LDA predicts that RuTi$_{2}$O$_{6}$ (P312) (on the lattice of TaTi2O6) has a magnetic moment of 0.2 Bohr magnetons per atom. HSE06 gives LaRu$_{2}$FeO$_{6}$ (R3) (+2.4% biaxial strain in the (0001) plane, other dimensions held) a magnetic moment of 0.7 Bohr magnetons per atom. r2SCAN gives Ruddlesden-Popper Sr2SnO4 (I4/mmm) (at 3 GPa) an atomic volume of 15 Å³ per atom. GFN1-xTB (tight binding) predicts that TiMoSi6C8 (R3m) (at 5 GPa) has a calculated band gap E$_{g}$ of 0.0 eV. OFR2 gives Ti$_{5}$Ir$_{3}$Ga$_{2}$ (P3m1) a calculated band gap E$_{g}$ of 0.0 eV. SevenNet-0 (machine-learned potential) gives Ba$_{4}$ZrAgO$_{8}$ (Cmmm) an atomic volume of 17 Å³ per atom. MACE-MPA-0 (machine-learned potential) predicts that InAl$_{3}$BP$_{5}$ (Cm) has a bulk elastic modulus of 87 GPa. HSE06 predicts that CdScPS (R3m) has a density ρ of 3.557 g cm⁻³, a ⟨d$_{NN}$⟩ of 2.505 Å, an a of 4.178 Å, a cell parameter along the c axis of 20.42 Å and an average Sc-site bond length (4 nearest neighbors) of 2.528 Å.